Computed values

Crystal, Case, Theory, TS bond distance of the O–O bond cleaved in the reaction [Å], Lower bound on the imaginary frequency of the transition state [cm-1]
H-Si(110) surface with each top Si atom singly terminated, "etch step H2O2(g) → H2O (near the surface, with no covalent bond to it) + O (on the site's own Si and its neighbour Si), with the surface's Si-Si parted (the first reaction of H2O2 near the Si-Si back bond of (*Si)(*SiH)2Si(OH)), 1.25 nm² slab model", r²SCAN+rVV10, 1.70, 343